gas-phase dissociative ionization e⁻ + YCl3(py) → YCl2(py)⁺ (rearranged) + Cl + 2 e⁻, py: pyridine by ωB97M-V//ωB97X-D3(BJ) (remark: not checked against measurements) => E$_{th}$ (thermochemical, 0 K) 10.86 eV
gallium monoarsenide (F-43m), Ni_i at the 90° Ga-core Shockley partial, Burgers vector 1/6⟨112⟩, line along ⟨110⟩, glide plane (111), core structure: glide set, with the double-period reconstruction, one defect per 16.0 Å of line by r2SCAN meta-GGA => Ni nearest-neighbour distance at the dislocation core (q = +1) 2.34 Å, Löwdin Q(Ni), core site, charge state +1 0.63 e, Hirshfeld magnetic moment of Ni at the dislocation core in charge state +1 0.56 μ_B, core-centre distance of the minimum-energy site, charge +1 1.5 Å, excess Voronoi cell volume in the defect-free core at its preferred segregation site (charge state +1) -0.1 %